Simulation summary

PBEsol predicts that Si: silicon with 1 O and 2 H added, and 1 Si removed, structure c5d6b1 has an energy from the start of -1.26 eV.